DFT results

monoclinic Ti2CoNiSi4 (Pm, no. 6) by optPBE-vdW -> density of states within about 0.2 eV of the Fermi energy 0.427 states/eV per atom
beta-Nb2C, under +2.25% shear between [11-20] and [1-100] by r2SCAN-L -> density of states within about 0.2 eV of the Fermi energy 0.435 states/eV per atom
tetragonal NbRu2Al (P4/mmm, no. 123), biaxial ε∥ = -1.5%, (100) plane by PBEsol -> density of states within about 0.2 eV of the Fermi energy 0.316 states/eV per atom, average vF 4.370 10⁵ m/s, E_strain 9.541 meV/atom, mean biaxial stress (tension positive) -6.814 GPa
tetragonal BaNiPdP4 (I-4m2, no. 119) by PBEsol -> density of states within about 0.2 eV of the Fermi energy 0.362 states/eV per atom, GH 37.70 GPa, Young's modulus E in the Hill approximation 101.2 GPa, elastic stiffness c11 143.8 GPa, elastic stiffness c12 103.4 GPa, elastic stiffness c13 76.82 GPa